Calculated properties

PET-OMAD-S (machine-learned potential) run on YScTa2Ir4SbP3 (#6) finished: formation energy per atom = -0.70 eV atom⁻¹
DFT-r2SCAN run on In2GaAlS6 (#15) finished: formation energy per atom = -0.88 eV atom⁻¹
rev-vdW-DF2 run on TiW2 (#139) (remark: doubtful: it includes the strain energy of another functional's geometry) finished: formation energy per atom = -0.04 eV atom⁻¹
PET-OMAD-S (machine-learned potential) run on Ti5Pd (#65) finished: formation energy per atom = -0.21 eV atom⁻¹
DFT (LDA) run on VCr4Ir5 (#123) (remark: doubtful: it includes the strain energy of another functional's geometry) finished: formation energy per atom = -0.22 eV atom⁻¹
DFT-PBEsol run on Cs2CaCdI6 (#164) finished: formation energy per atom = -1.49 eV atom⁻¹
BEEF-vdW run on Zn3Ga5 (#166) finished: formation energy per atom = 0.04 eV atom⁻¹
SG4 run on Pb3SnS3Se (R3m) (remark: doubtful: it includes the strain energy of another functional's geometry) finished: formation energy per atom = -0.47 eV atom⁻¹
SCAN run on CsNaZnS2 (C2/c) (remark: doubtful: it includes the strain energy of another functional's geometry) finished: formation energy per atom = -1.23 eV atom⁻¹
rSCAN run on K3NaOBr2 (I4mm) (remark: doubtful: it includes the strain energy of another functional's geometry) finished: formation energy per atom = -1.63 eV atom⁻¹
DFT-r2SCAN run on Mn4Ir2Co4CuAuAl4 (I-42m) finished: formation energy per atom = -0.50 eV atom⁻¹
r²SCAN+D3(BJ)-ATM run on BaOsF6 (#148) (remark: doubtful: it includes the strain energy of another functional's geometry) finished: formation energy per atom = -2.84 eV atom⁻¹
DFT-r2SCAN run on ScAuSnS2Se (#63) finished: formation energy per atom = -1.04 eV atom⁻¹
DFT-r2SCAN run on TiNb2Ru3 (#123) finished: formation energy per atom = -0.44 eV atom⁻¹
MACE-MPA-0 (machine-learned potential) run on ZnGa2SnN4 (#25) finished: formation energy per atom = -0.23 eV atom⁻¹
DFT (LDA) run on Ta4GaTe4S4 (#216) finished: formation energy per atom = -0.79 eV atom⁻¹
BLYP run on NaLiScSbS4 (P2/m) finished: formation energy per atom = -1.33 eV atom⁻¹
r²SCAN+SOC run on YHfCu4 (#123) finished: formation energy per atom = -0.14 eV atom⁻¹
r²SCAN+rVV10 run on Fe2NiZnN (#123) finished: formation energy per atom = -0.14 eV atom⁻¹
r²SCAN+rVV10 run on Mn2AlO6 (#162) finished: formation energy per atom = -2.23 eV atom⁻¹
DFT (LDA) run on HfCoAs (#62) (remark: doubtful: it includes the strain energy of another functional's geometry) finished: formation energy per atom = -0.94 eV atom⁻¹
r²SCAN+rVV10 run on Zr2Pt2TeS2Se5 (#6) finished: formation energy per atom = -0.93 eV atom⁻¹
DFT-r2SCAN run on HfMoN2 (#62) finished: formation energy per atom = -1.26 eV atom⁻¹
DFT-PBEsol run on Ba2ZnSn (#225) finished: formation energy per atom = -0.44 eV atom⁻¹